DFT results

Sc4RhZn2Al (R-3m); r2SCAN meta-GGA; principal component of the electric field gradient at the rhodium site 2.76 ×10²¹ V/m²; quadrupole asymmetry parameter for rhodium 0.00; principal component of the electric field gradient at the zinc site 0.72 ×10²¹ V/m²; quadrupole asymmetry parameter for zinc 0.00; absolute value of the nuclear quadrupole coupling constant of zinc 2.13 MHz; highest ν_NQR(Zn) 0.638 MHz
Nb2MnBa3O9 (P-3m1); r2SCAN+U; principal component of the electric field gradient at the manganese site -0.71 ×10²¹ V/m²; quadrupole asymmetry parameter for manganese 0.03; absolute value of the nuclear quadrupole coupling constant of manganese 5.63 MHz; highest ν_NQR(Mn) 1.69 MHz; principal component of the electric field gradient at the niobium site 1.05 ×10²¹ V/m²; quadrupole asymmetry parameter for niobium 0.01